Calculations on ziesite (copper pyrovanadate) with HSE yield an electronic permittivity of 4.11, a refractive index of 2.03, a birefringence of 0.210, a reflectance below the gap of 0.115 and an electronic polarisability of 17.7 Å³ per formula unit. In experiments on it, the refractive index is 2.055 (β, at 589 nm).

Calculations on monoclinic Mg$_2$S$_3$Zn in Cc with r²SCAN yield an electronic permittivity of 4.24, an ionic permittivity of 2.74, a refractive index of 2.06, a birefringence of 0.010, a reflectance below the gap of 0.120 and an electronic polarisability of 16.1 Å³ per formula unit.

Calculations on inverse spinel copper(II) gallate in Imma with HSE yield an electronic permittivity of 3.98, a refractive index of 1.99, a birefringence of 0.077, a reflectance below the gap of 0.110 and an electronic polarisability of 8.50 Å³ per formula unit.

Calculations on calcium titanate-type magnesium aluminate with r²SCAN yield an electronic permittivity of 3.09, an ionic permittivity of 11.0, a refractive index of 1.76, a birefringence of 0.024, a reflectance below the gap of 0.075 and an electronic polarisability of 5.84 Å³ per formula unit. Experimentally, MgAl2O4 (Fd-3m) has an electronic permittivity of 2.96 (square of refractive index). Experimentally, MgAl2O4 (spinel, Fd-3m) has a refractive index of 1.72 (visible light).

Calculations on hexagonal GeO$_9$Rb$_2$Si$_3$ in P6$_3$/m with r²SCAN yield an electronic permittivity of 2.73, an ionic permittivity of 4.00, a refractive index of 1.65, a birefringence of 0.012, a reflectance below the gap of 0.060 and an electronic polarisability of 17.2 Å³ per formula unit.

Calculations on cubic samarium stannate in Fd$\bar{3}$m with r²SCAN yield an electronic permittivity of 4.11, an ionic permittivity of 13.3, a refractive index of 2.03, a birefringence of 0.000, a reflectance below the gap of 0.115 and an electronic polarisability of 17.7 Å³ per formula unit.

With r²SCAN, we obtain for rhombohedral C$_4$Ca$_3$O$_{12}$Sr in R32 (remark: has imaginary modes) an electronic permittivity of 2.58, a refractive index of 1.61, a birefringence of 0.165, a reflectance below the gap of 0.054, an electronic polarisability of 21.4 Å³ per formula unit and a highest polar longitudinal frequency of 1576 cm-1.

With r²SCAN and r²SCAN+rVV10, we obtain for PtSeS in C2/m an electronic permittivity of 13.0, an ionic permittivity of 0.80, a refractive index of 3.61, a birefringence of 1.104, a reflectance below the gap of 0.320 and an electronic polarisability of 12.2 Å³ per formula unit.